Computed values

Compound & System & Method & Remark & Quadrupole coupling C_Q of ¹¹⁵In [MHz] \\
\hline
InGaZnO$_4$ (amorphous, low density, 5.53 g/cm³) & In atom (bonded to 4 O and 1 H; to 6 O without the defect; 1.82 Å from the defect) at an O vacancy holding one H (charge +1; as H on metal; the missing O was bonded to 3 In and 1 Zn; nearest metals In at 1.8 Å, In at 2.5 Å, In at 2.8 Å, In at 2.9 Å and Zn at 3.0 Å) & LAK on r2SCAN geometries & such values missed their lab check, which had only other elements; a learned potential made the glass & 204 \\